DFT results

At the DFT (PBEsol) level, an As atom occupying an O lattice site (As_O) (site 1 of 2) in 6H-BaTiO3 (site fraction 1/18) shows a calculated gap between the highest occupied and lowest unoccupied levels of 0.000 eV.
At the rev-vdW-DF2 level, a Hf atom occupying a Ti lattice site (Hf_Ti) in hexagonal La3TiSb5 in #193 (site fraction 1/4) (remark: doubtful: it includes the strain energy of another functional's geometry) shows a substitution energy of -0.33 eV.
According to PET-OMat-S (machine-learned potential), monoclinic Hf6P3Se4S2 in #12 (remark: doubtful: it includes the strain energy of another functional's geometry) has an E_f of -1.37 eV atom⁻¹.
At the r2SCAN meta-GGA level, an Y atom occupying a Zr lattice site (Y_Zr) (site 4 of 4) in triclinic Sr4Zr4O11 in #1 (site fraction 1/8) shows a unit-cell parameter a of 5.839 Å, a length of lattice vector b of 5.884 Å, a cell length c of 8.251 Å, an average distance from the dopant site to its 6 nearest neighbors of 2.229 Å and a per-atom volume change ΔV/V_0 of 1.793 %.
According to r2SCAN meta-GGA, a neutral Mn vacancy defect (Vac_Mn) in tetragonal Mg2MnRh3 in #123 (cell size N_atoms = 24) has a D(E) averaged from about 0.4 eV below to about 0.4 eV above E_F of 0.716 states/eV per atom, a spin polarization P close to the Fermi level of 8.73 %, a total spin moment per cell of 3.639 μ_B and a largest on-site spin moment of 3.958 μ_B.
At the DFT (PBEsol) level, the (010) surface plane of orthorhombic Sc3GaAlN5 in #44 (6.6 Å thick film) shows a surface energy of 1.16 J/m².
According to BEEF-vdW, a Pb atom occupying a Sn lattice site (Pb_Sn) in trigonal NiCuSn2 in #164 (site fraction 1/18) has a D(E) averaged from about 0.4 eV below to about 0.4 eV above E_F of 0.410 states/eV per atom.
At the PET-OMAD-S (machine-learned potential) level, tetragonal YScRhPt in #99 (remark: without LO-TO splitting) shows a highest optical phonon frequency at Γ of 259 1/cm.
According to DFT-LDA, the (010) surface plane of orthorhombic VCr2 in #63 (12.2 Å thick film) (remark: doubtful: it includes the strain energy of another functional's geometry) has a surface energy of 3.60 J/m².
According to N12-SX, a (10-10) slab of AlSiO3 (around 8 Å in thickness, indices relative to the ordered structure's axes, outermost O exchanged for S) has a calculated minimum direct band gap of 4.535 eV.
According to DD-r²SCANH, tetragonal Rb2CdCl2Br2 in #139 has a calculated largest E_g near the Fermi energy of 5.934 eV and a calculated gap between the highest occupied and lowest unoccupied levels of 5.934 eV.
According to r²SCAN+rVV10, cubic Y12Ni6Sn in #204 has a D(E) averaged from about 0.4 eV below to about 0.4 eV above E_F of 0.783 states/eV per atom.
According to DFT-LDA, the (100) surface of Zr2Pt2Ga in C2/c (8.8 Å film) has a work function of 3.74 eV.
At the revTPSS level, a neutral Ti vacancy defect (Vac_Ti) in hexagonal TiAl2 in #194 (supercell of 36 atoms, under titanium-rich conditions) (remark: doubtful: it includes the strain energy of another functional's geometry) shows an E_form of 3.26 eV.
At the r2SCAN meta-GGA level, ZnMoN2 in P63mc shows a unit-cell parameter a of 2.915 Å, a cell length c of 11.41 Å, a mass per unit volume of 7.489 g/cm³, a mean nearest-neighbour distance of 1.986 Å and a shortest interatomic distance of 1.877 Å.
At the PET-OMat-S (machine-learned potential) level, rhombohedral Mn2ZnC in #166 shows an E_f of -0.10 eV atom⁻¹.
At the DFT (PBEsol) level, the (110) surface plane of tetragonal Ta2Ni3 in #129 (6.6 Å thick film) shows a D(E) averaged from about 0.2 eV below to about 0.2 eV above E_F of 0.674 states/eV per atom.
According to DFT (PBEsol), a (100) slab of Na2Tl3Br5 (around 13 Å in thickness, indices relative to the ordered structure's axes, outermost Tl exchanged for Cs) has an ionization potential (IP) of 4.74 eV.
According to r²SCAN+SOC, the (001) surface plane of tetragonal YIr4Ga6 in #121 (9.2 Å thick film) has a D(E) averaged from about 0.2 eV below to about 0.2 eV above E_F of 0.456 states/eV per atom.
At the LDA+SOC level, the neutral Ge self-interstitial (Ge_i) in hexagonal Sc4InGeC2 in #187 (cell size N_atoms = 32) shows a D(E) averaged from about 0.4 eV below to about 0.4 eV above E_F of 0.359 states/eV per atom.
At the r2SCAN meta-GGA level, orthorhombic HfTa5Mo6 in #71 shows a unit-cell parameter a of 4.566 Å, a length of lattice vector b of 6.461 Å and a cell length c of 13.71 Å.
At the B1WC level, a neutral Mg vacancy defect (Vac_Mg) (site 6 of 7) in monoclinic Mg7ZnO8 in #8 (cell size N_atoms = 32) shows a calculated largest E_g near the Fermi energy of 2.412 eV, a calculated gap between the highest occupied and lowest unoccupied levels of 1.245 eV, a total spin moment per cell of 2 μ_B and a largest on-site spin moment of 0.544 μ_B.
At the r2SCAN meta-GGA level, a neutral Si vacancy defect (Vac_Si) (next to 1 C) in monoclinic GeSiC in #8 (36-atom cell, μ_i = μ_i(pure element)) shows an E_form of 1.14 eV.
According to PET-OMAD-S (machine-learned potential), orthorhombic CuPt7Au in #44 has a v_t (polycrystal) of 1.665 km/s and a Debye temperature from elastic wave velocities of 228.1 K.
According to vdW-DF-cx, a neutral Te vacancy defect (Vac_Te) (site 1 of 3) in orthorhombic MgCd3SeTe3 in #25 (32-atom cell, μ_i = μ_i(pure element)) (remark: doubtful: it includes the strain energy of another functional's geometry) has an E_form of 2.46 eV.
According to DFT (PBEsol), a Ga atom occupying a Ge lattice site (Ga_Ge) (site 1 of 2) in tetragonal Y8AuGe5 in #82 (site fraction 1/10) has a D(E) averaged from about 0.4 eV below to about 0.4 eV above E_F of 0.653 states/eV per atom.
According to DFT-LDA, Rh substituting for Co in Sc3CoIn in P63/mmc (1 in 6) has a D(E) averaged from about 0.4 eV below to about 0.4 eV above E_F of 0.884 states/eV per atom.
At the MACE-MPA-0 (machine-learned potential) level, MnCo3B2 in Fmm2 (remark: without LO-TO splitting) shows a highest optical phonon frequency at Γ of 509 1/cm.
According to r2SCAN meta-GGA, a Si atom occupying a C lattice site (Si_C) in hexagonal Hf4GaGeC2 in #187 (site fraction 1/8) has a unit-cell parameter a of 3.337 Å, a cell length c of 13.68 Å, an average distance from the dopant site to its 6 nearest neighbors of 2.450 Å and a per-atom volume change ΔV/V_0 of 2.987 %.
According to PBEsol+DMFT, YMnFeGe2 in I-4m2 has a calculated energy band gap of 0.00 eV.
At the SCAN+rVV10 level, a Br atom occupying a S lattice site (Br_S) in a sheet of YSI (site fraction 1/12) (remark: doubtful: it includes the strain energy of another functional's geometry) shows a substitution energy of 1.63 eV.
According to HSE06 hybrid DFT, a (110) slab of Pd2AgSb (around 9 Å in thickness, indices relative to the ordered structure's axes, outermost Ag exchanged for Li) has a calculated energy band gap of 0.00 eV.